Q: What does HSE give for oxygen-vacancy–hydrogen complex near the interface of an amorphous HfO2 film on amorphous SiO2 (a-SiO2 side of interface 1, d = 1.5 Å) (remark: one site in one model; the defect moves or rebonds away from this site; includes a wider rearrangement of the stack; not checked against measurements)?
A: The binding energy (positive if bound) relative to a free H atom (Fermi level at the CBM of amorphous HfO2) is 4.37 eV.

Q: What does HSE give for a nearest-neighbor Al_Si–B_Si pair in beta-silicon nitride (ground-state configuration in each charge state) (remark: the supercell may bias an open shell's anisotropy; its two charges lie on unlike sites or axes; not checked against measurements)?
A: The transition level above the valence band top at a hydrostatic volume change of -1.5% (0/-1) is 0.997 eV, the transition level above the valence band top at a hydrostatic volume change of +1.5% (0/-1) is 1.083 eV, the transition level above the valence band top at -2% biaxial strain in the (001) plane (0/-1) is 0.619 eV, the transition level above the valence band top at +2% biaxial strain in the (001) plane (0/-1) is 1.540 eV, the transition level above the valence band top at -1% strain under uniaxial stress along [100] in the most favourable orientation (0/-1) is 1.025 eV and the transition level above the valence band top at +1% strain under uniaxial stress along [100] in the most favourable orientation (0/-1) is 1.167 eV.

Task: estimate the RPBE on rescaled r2SCAN geometries result for a free-standing 1.1 nm thick (100) film of CuAl2 (space group I4/mcm) (11 atomic layers, both faces Al-terminated and cut 1.09 Å above the next Al layer, with 3.5 O atoms/nm² adsorbed in an ordered layer on the top face) (remark: this method missed its lab check on elements' work functions; partly reconstructed from the ideal cut).
Answer: work function (mean of the top and bottom faces) 4.31 eV

Task: estimate the r²SCAN result for Bi_Y in cubic yttrium oxide (space group Ia-3, #206) (charge -2, on the Y site with 6 O at 2.25 to 2.33 Å, atom: O with 3 Y at 2.15 to 2.26 Å and 1 Bi at 2.46 Å, 2.5 Å from the defect).
Answer: Bader charge of O (ground state) -1.42 e and change in the Bader charge of O (from the perfect crystal) 0.05 e

Q: What does GGA-PBEsol give for diffusion of the interstitial C in bulk NiAl (remark: the same calculation in r2SCAN missed its lab check)?
A: The migration barrier is 0.42 eV.

Q: What does r2SCAN+rVV10 give for the reaction Ru(dmbd)(CO)3 → Ru(dmbd)(CO)2* + CO (neutral ligand's displacement; dmbd = 2,3-dimethylbutadiene) on hydroxylated m-HfO2(-111), OH_t = 2.3 nm⁻² and OH_br = 2.3 nm⁻² (t = terminal, br = bridging) (cell cross-section 1.31 nm² parallel to the surface) (remark: not checked against measurements; the barrier may be largely the molecule's release from another site)?
A: The activation barrier (from the adsorbed state) is 1.58 eV, the transition-state energy (relative to the separated reactants) is 0.47 eV, the reverse barrier (from the adsorbed products) is 0.51 eV and the overall barrier (largest rise from any state to a later one, desorption included) is 1.58 eV.

Q: What does binary-encounter-Bethe (BEB) theory on G0W0 levels//ωB97X-D3(BJ) give for gaseous LaCl2I (name: dichloroiodolanthanum) (remark: not checked against measurements)?
A: The peak total electron-impact ionization cross section is 18.1 Å² and the electron energy at the peak of the ionization cross section is 60 eV.

Q: What does r²SCAN give for a nitrided SiO2/Si0.75Ge0.25(110) (strained to Si) interfacial N dangling bond backed by two Si (0.3 Å into the amorphous SiO2 from interface 2, total charge -1, reaction: N-H + H in a bond of the channel → bare N + H2) (remark: one path at one site in one model; the bonds that change differ from those named; only H's modes are counted; not checked against measurements)?
A: The zero-point correction to the forward barrier (with hydrogen) is -0.144 eV, the zero-point correction to the forward barrier (with deuterium) is -0.102 eV, the zero-point correction to the reverse barrier (with hydrogen) is -0.004 eV, the zero-point correction to the reverse barrier (with deuterium) is -0.003 eV, the zero-point correction to the reaction energy (with hydrogen) is -0.140 eV and the zero-point correction to the reaction energy (with deuterium) is -0.099 eV.

Task: estimate the LAK ΔSCF on r2SCAN geometries result for an O atom (neighbours Ga at 1.81 Å (which has 4 O), Zn at 2.06 Å (5 O), In at 2.23 Å (6 O), In at 2.31 Å (6 O); 2.72 Å from the defect) at an O vacancy (charge +2; the missing O was bonded to 1 In, 2 Ga and 1 Zn; nearest metals Zn at 2.4 Å, Ga at 2.5 Å, In at 2.8 Å, Ga at 2.9 Å and Ga at 3.5 Å) in a-InGaZnO (In:Ga:Zn = 3:2:1) (remark: not checked against measurements; a learned potential made the glass; without the cell's charged background, about 0.2 eV higher per unit of positive charge).
Answer: core-level O 1s binding-energy shift (relative to its element's mean in the defect-free film) 0.66 eV

Q: What does HISS give for interstitial O near the interface of amorphous Al2O3 on amorphous InGaZnO4 (6.0 Å into the amorphous InGaZnO4 from interface 2, bonded to 2 O at charge +2, bonded to 1 Ga + 3 In + 1 Zn at charge -2) (remark: one site in one model; shallow levels aren't counted; includes a wider rearrangement of the stack; the defect moves or rebonds away from this site)?
A: The stable charge with the Fermi level at the VBM of amorphous InGaZnO4 is 2 e and the stable charge with the Fermi level at the CBM of amorphous InGaZnO4 is -2 e.

Q: What does rev-vdW-DF2//r2SCAN+rVV10 give for the etch step CH3Cl(g) → CH3 (on 1 P) + Cl (on 1 Ga) (CH3Cl breaking its C-Cl bond) on clean GaP(110) slab (simulation cell with a 1.25 nm² cross-section parallel to the surface) (remark: not checked against measurements)?
A: The activation barrier (from the adsorbed state) is 0.65 eV, the transition-state energy (relative to the separated reactants) is 0.16 eV, the reverse barrier is 1.81 eV and the overall barrier (largest rise from any state to a later one) is 0.65 eV.

Q: What does r2SCAN + Kubo-Greenwood on PBEsol geometries give for randomly placed Sn atoms on Al sites in RuAl (space group Pm-3m) (11.8 per 100 lattice sites, or 24% of the Al sites, atoms at rest, averaged over directions)?
A: The residual resistivity is 2.9 μΩ cm and the residual resistivity per defect concentration is 0.25 μΩ cm per % of sites.